Compound	Space group	Functional	Remark	ΔH_f [eV/atom]
rhombohedral La2TiScO6	R-3	DFT-PBEsol	doubtful: it includes the strain energy of another functional's geometry	-3.40
hexagonal TiSiC2	P6_3mc	LAK	doubtful: it includes the strain energy of another functional's geometry	-0.19
tetragonal ordered In0.5Al0.5N	I-42d	PBEsol+D3(BJ)	doubtful: it includes the strain energy of another functional's geometry	-0.92
hexagonal Ti4AlGeC2	P-6m2	AM05	-	-0.82
tetragonal Sr2HfPbO6	P4/mmm	TPSS	doubtful: it includes the strain energy of another functional's geometry	-2.55
trigonal ordered SnSSe0.5Te0.5	P3m1	vdW-DF-cx	doubtful: it includes the strain energy of another functional's geometry	-0.35
monoclinic ordered Sc0.625Al0.375N	P2/m	DFT-PBE	-	-1.57
monoclinic SnSi5Ge6	Cm	DFT (r2SCAN)	doubtful: it includes the strain energy of another functional's geometry	0.05